Simulation summary

crystal, symmetry, system, theory, result
HfPtGa, "P-62c, #190", -, "r2SCAN, with faces that a learned potential relaxed and DFT didn't", formation energy of a 5 nm nanoparticle from MLIP-relaxed slabs (no DFT relaxation) -0.751 eV atom⁻¹
hexagonal perovskite Ba3CaRu2O9, -, -, r2SCAN, maximum local magnetic moment 1.41 Bohr magnetons; spontaneous magnetization 0.00 T
HfSnO4, "P2/c, #13", "(010) slab, on: cation", r2SCAN, NH3 adsorption energy (ΔE_ads) at a cationic metal or metalloid center -1.33 eV
Mn24Si8O32BrF15, P1, -, r2SCAN+U, net magnetic moment μ 0.00 μB per atom
ZrTiPd, Amm2, (011) surface, r2SCAN+rVV10, surface formation energy 2.04 J m⁻²
La2Al3Si, "Pmm2, #25", -, r2SCAN, heat of formation -0.64 eV atom⁻¹
Ti2GaGe3, "Amm2, #38", -, r2SCAN, heat of formation -0.45 eV atom⁻¹
Ba2Ti11O24, P1, -, HSE06, volume 12.1 Å^3/atom
palladium selenite (PdSeO3), "C2/m, #12", C interstitial, the study of a defect in HSE06 (with r2SCAN+rVV10's lattice and size correction), donor level below the CBM (HSE06) 1.62 eV; deepest defect transition level measured from the nearer of the VBM and CBM (HSE06) 0.65 eV
Sc5SbTe4, "I4/m, #87", -, r2SCAN, G 34 GPa; E-modulus 87 GPa
Zn3Ga2Se6, "C2, #5", Se vacancy, "the study of a defect (r2SCAN, against HSE06's band edges)", ΔHf of the defect at EF = E_VBM + Eg/2 in its most favorable growth limit 1.91 eV
CaMgTi2O6, "R3, #146", -, HSE06, calculated direct gap Eg^dir 5.35 eV; mass density 3.86 g/cc; formation energy with respect to competing phases 27 meV per atom